Simulation summary

r2SCAN predicts that migration of the bromine interstitial in Hf1 N1 (Fm-3m) (at the highest saddle point of the 3D migration path, Br with 4 N and 4 Hf neighbors and host N off-site, while at the energy minimum Br displaces one N and sits on its site) has a minimum Br-N distance of 2.27 Å, a minimum Br-Hf distance of 2.32 Å and an off-center displacement of Br from the vacancy at the nearest ideal N site of 1.50 Å.

HSE06 predicts that the nitrogen–hydrogen complex (N_O–H_i) in ferroelectric orthorhombic HfO2 (charge -1, spin 1/2, on the O site with 3 Hf at a mean 2.10 Å, about C1 symmetry, nucleus: Hf with 7 O at 2.07 to 2.39 Å, 3.21 Å from the atom with the most spin) (remark: this charge is never the stable one; the electron may be partly the host's own) has a Voronoi atomic spin population ρ of 0.226 electrons, a s-orbital spin population in the atom's PAW sphere of 0.002 electrons, a PAW-sphere p spin population of the atom of 0.002 electrons and an integrated d spin density inside the atomic PAW sphere of 0.196 electrons.

r2SCAN on HSE06 geometries gives O on N's site next to Zn on Al's site in wurtzite AlN (P63mc) (charge +1, spin 1/2, about Cs symmetry, nucleus: Al with 4 N at 1.87 to 1.91 Å, 1.91 Å from the atom with the most spin, mean of 2 alike) a ²⁷Al quadrupolar coupling constant of 4.01 MHz and a Voronoi atomic spin population ρ of -0.003 electrons.

r2SCAN with semicore states predicts that an O atom (bonded to 1 In and 3 Zn at 1.96 to 2.10 Å) in a-InZnO (In:Zn = 1:3) (sample 5, generated by quenching, no defect introduced) (remark: such values missed their lab check; a learned potential made the glass) has a ¹⁷O NMR quadrupolar coupling parameter C_Q of 3.15 MHz.

r2SCAN+rVV10 gives a 3-atom Re cluster on Si(100)-(2×1), with one H on each dimer atom (lowest form found, including any reaction with the surface) (remark: this method missed its lab check; may include a change of the surface itself; an atom lies within the surface; it reacts with the surface, and a lower structure may well be missing) a formation energy per atom relative to the bulk metal of 2.37 eV and a binding energy per atom relative to free atoms (positive = bound) of 5.59 eV.

r2SCAN with semicore states gives a Ga atom (bonded to 4 O at 1.81 to 1.88 Å) (the higher in coupling of 2 such) in a-GaZnO (Ga:Zn = 1:1) (sample 5, generated by quenching, no defect introduced) (remark: such values missed their lab check; a learned potential made the glass) a ⁷¹Ga quadrupole coupling C_Q (eQV_zz/h) of 16.2 MHz.

r2SCAN predicts that the Mo-Ti complex formed by replacing two Cu atoms with one Mo and one Ti in Cu (Fm-3m) (supercell with 108 lattice sites) (remark: this method missed its lab check on indium's pairs in Cu and Ag; the interaction reaches far, so further shells and periodic images may matter) has a binding energy Eb in the most energetically favorable arrangement identified (positive values indicate attraction) of 0.472 eV.

PBEsol on rescaled r2SCAN geometries predicts that Al3 Zr1 (I4/mmm) (Strukturbericht D0_23) (remark: not checked against measurements) has an area-normalized bulk ballistic conductance G_bal/A along [100] at room temperature of 0.442 ×10¹⁵ S/m².